First-principles data

## a single Co adatom on two layers of pseudomorphic Ir on Ru(0001)
r²SCAN+rVV10 results
remark: this method missed its lab check on metal adatoms; the program warned about an electronic state; the added element's arrangement is assumed
E_ads (vs. isolated atom, negative = bound): -4.273 eV

## Ge, substitutional Co (Co_Ge), charge state q = 0, spin S = 1/2, defect density 1×10²⁰ cm⁻³, relaxation time approximation at 300 K
HSE06 (partly with r²SCAN force constants) + T-matrix and Boltzmann transport results
remark: the same calculation in r2SCAN missed its lab check; leaves out scattering by the defect's spin or reorientation; from a small supercell, whose images affect the defect strongly
phonon frequency f_50 at 50% of the accumulated κ_ph: 1.1 THz
phonon mean free path at 50% cumulative thermal conductivity: 470 nm

## F⁻-induced Si–N bond scission in SiF3-NHSiH3 (a cluster representing silicon nitride) in water, explicit solvation by 6 further H2O, 1 mol dm⁻³ etchant, associative mechanism as an alternative to the lowest route found
r²SCAN-D4/SMD//B3LYP-D4 results
remark: this method missed its lab check; ωB97M-V's Si-N barriers are far below those from measured etch rates
maximum Gibbs energy rise from the reactants or any minimum to a later transition state at 25 °C: 23.7 kJ mol⁻¹

## bare α-Al2O3 (1-102) substrate, Hf atom (bonded to 4 Cl, and to 2 O of the surface) of intact adsorbed HfCl4, surface concentration Γ = 0.82 nm⁻²
r²SCAN+rVV10 results
d_min(Hf–Cl): 2.35 angstrom
d_max(Hf–Cl): 2.56 angstrom
minimum adsorbate–substrate bond length d(Hf–O): 2.10 angstrom
maximum bond length r_max(Hf–O_surf): 2.11 angstrom
vertical position with respect to the top non-H surface atom prior to adsorption: 1.8 angstrom

## amorphous multicomponent oxide with In, Ga and Zn cations in a mole ratio of 10:1:1, In atom (bonded to 5 O at 2.03 to 2.22 Å), pristine structure from quench run 6
DFT (r2SCAN) results
remark: such values missed their lab check, which had only other elements; a learned potential made the glass
C_Q(¹¹⁵In): 199 MHz
electric field gradient asymmetry parameter: 0.65

## CH2C(O)CHC(CH2)O adsorbed on Rh(100)
rev-vdW-DF2 results
remark: this method missed its lab check
formation energy taking CH4(g), H2O(g) and H2(g) as reference states: 3.90 eV

## lone Bi adatom at a square-microfaceted A step on Zn(0001)
transition-state theory on r²SCAN+rVV10 results
remark: this method missed its lab check on barriers
hopping rate per path along the step edge, at its foot, at 25 °C: 10000 s⁻¹
hopping rate per path along the step edge, at its foot, at 100 °C: 480000 s⁻¹
hopping rate per path along the step edge, at its foot, at 250 °C: 3.7e+07 s⁻¹
hopping rate per path along the step edge, at its foot, at 400 °C: 4.2e+08 s⁻¹

## F⁻-induced Si–Si bond scission in the silicon model cluster Si(OH)3–Si(SiH3)3 in water, associative pathway, 3 additional explicit waters, etchant concentration 1 mol/L
r²SCAN-D4/SMD//B3LYP-D4 results
remark: this method missed its lab check
maximum Gibbs energy rise from the reactants or any minimum to a later transition state at 25 °C: 38.6 kJ mol⁻¹
decadic logarithm of the Eyring–Polanyi rate per bond in s⁻¹ at 25 °C with etchant at 1 mol dm⁻³: 6.0